FeCoSi$_2$ (No. 4) was studied in PBEsol, quasi-harmonic to first order, where its orientationally averaged linear TEC α at T = 300 K (GGA-PBEsol) equals 7.5 ppm/°C, its mean linear CTE (300–1000 K, PBEsol) equals 8.27 ppm/°C, its thermodynamic Gruneisen parameter γ$_{th}$ from PBEsol at T = 300 K equals 1.55 and its thermal pressure coefficient αK_T at 300 K (PBEsol) equals 5.14 MPa/K.